{"formula": "Pb₂Cr₃As₂O₂", "sg": "I4̄m2", "xc": "r²SCAN", "volume [Å³/atom]": 17.2}
{"formula": "NpP", "sg": "P6̄m2", "xc": "r²SCAN", "volume [Å³/atom]": 23.3}
{"formula": "Rb2KNaCu2P2", "sg": "Pm", "xc": "PET-OMat-S (machine-learned potential)", "volume [Å³/atom]": 27.2}
{"formula": "AgAl₂Te₄", "sg": "P4̄2m", "xc": "HSE06", "volume [Å³/atom]": 32.0}